Task: estimate the r2SCAN ΔSCF result for the O_i–H_i center in IGZO (P2/m) (Ga and Zn ordered in rows, charge -1, atom: O with 1 H at 0.96 Å, 1 Ga at 1.92 Å, 2 Zn at 1.93 to 1.94 Å and 3 O at 2.35 to 2.40 Å, part of the defect) (remark: such values missed their lab check).
Answer: O 1s core-level shift with respect to the site-averaged pristine bulk value 0.23 eV, O 1s initial-state CLS vs. site-averaged O in the defect-free host -0.70 eV and final-state term of the O 1s CLS (referenced to the mean of all O sites in the defect-free bulk) 0.93 eV

Q: What does r2SCAN ΔSCF on r2SCAN+rVV10 geometries give for an O atom (in C6H19N3OTa; bonded to H and Ta; accepting 2 H bonds from O, donating an H bond to O) of the adsorbed product of the step O-Ta(NMe2)4* + H2O → O-Ta(NMe2)3(OH)* + HNMe2 (earlier: Ta(NMe2)5 binds at O-H and loses NMe2 as HNMe2) on α-cristobalite SiO2(101) with 4.9 single silanols per nm² (coverage 0.61 per nm²) (remark: not checked against measurements; the product may have lower forms)?
A: The O 1s binding energy shift relative to O bonded to 2 H in gas-phase H2O is -3.08 eV, the O 1s binding-energy shift excluding final-state relaxation, relative to O coordinated to 2 H in gaseous H2O is 0.04 eV and the O 1s final-state shift (screening part only) vs. O bonded to 2 H in H2O(g) is -3.12 eV.